First-principles data

Zn on Li's site in Li2PtH6 in Fm-3m was studied in r²SCAN with HSE06 band edges, where its charge-state transition level (+1/0) referenced to the VBM equals 3.86 eV and its charge-state transition level (+1/0) under the CBM equals 0.03 eV.

PtCr₃N(101) in P4̄m2, no. 115 (terminated by 0.5 Cr (out of 2 Cr) over CrPtN) was studied in DFT (r2SCAN), where its E_vac − EF equals 3.9 eV.

alpha-P₃N₅(110) in C2/c, no. 15 (terminated by a half layer of P₂N₄ over P) was studied in DFT (r2SCAN), where its outward displacement of the outermost P atoms relative to the slab centre equals -0.40 angstrom and its outward displacement of the outermost N atoms relative to the slab centre equals -0.15 angstrom.

Within DFT (r2SCAN), the (110) surface of Sr2Ag2Sn in C2/c (ending in half a plane of Sr over Ag) is found to have an outward displacement of the outermost Sr atoms relative to the slab centre of -0.14 angstrom.

Within r²SCAN+rVV10, a random alloy of Sr₃Si₀.₈₇₅Ge₀.₁₂₅O in Pnma, no. 62 is found to have a heat of formation of -1.5 eV atom⁻¹.

Within hybrid DFT (HSE06), a N substitutional on S (N_S) in PmPr₂Cs₃S₆ in C2/m, no. 12 (Wyckoff 8j, x = 0.23, y = 0.34, z = 0.69) (remark: 4f levels left out) is found to have a charge-state transition level (+2/+1) referenced to the VBM of 1.08 eV, a charge-state transition level (+2/+1) under the CBM of 1.92 eV, a charge-state transition level (+1/−1) referenced to the VBM of 1.22 eV and a charge-state transition level (+1/−1) under the CBM of 1.78 eV.

Within r²SCAN+rVV10 with HSE06 band edges, a missing O atom (V_O) in C₆H₇NO₂S in Pc, no. 7 (lattice site 2a (0.67 0.15 0.26), host decomposition products as atomic reservoirs) (remark: further charges may be stable) is found to have a defect formation energy of the 0 charge state for EF at the valence band edge of 0.12 eV.

Within hybrid DFT (HSE06), a random alloy of ZnIn₂SeTe₃ in I4̄, no. 82 is found to have a computed band gap including spin-orbit coupling of 1.40 eV and a computed bandgap bowing coefficient b of 0.85 eV.

Within r²SCAN+rVV10, La₆As₅Te(101̄) in C2/m, no. 12 (terminated by La over La₄As₅Te) is found to have an E_vac − EF of 3.2 eV.

Au migration by the interstitial mechanism in AlAs (zinc-blende, charge +1) was studied in DFT (r2SCAN), where its ΔEm for three-dimensional migration equals 0.22 eV.

Within r²SCAN with HSE06 band edges, an Ag-on-Ti antisite (Ag_Ti) in Ti₄Ag₂O₉ in C2/m, no. 12 (4i position, fractional coordinates 0.3, 0, 0.61) (remark: further charges may be stable) is found to have a charge-state transition level (−2/−3) referenced to the VBM of 1.12 eV and a charge-state transition level (−2/−3) under the CBM of 2.05 eV.

Within DFT (r2SCAN), IrRuO₄(110) in Cmmm, no. 65 (terminated by O over Ru) is found to have an E_vac − EF of 5.7 eV.